Computed values

formula	system	method	average boron–nitrogen bond length [Å]	nearest B–H distance between neighboring molecules [Å]	nearest H–H distance between neighbouring molecules [Å]	nearest C–H distance between neighboring molecules [Å]
solid C4H16B2N2 (SMILES C[N+]1(C)[BH2-][N+](C)(C)[BH2-]1)	molecular crystal, space group P-1, 1 formula unit per primitive cell	rev-vdW-DF2	1.606	2.87	2.41	3.09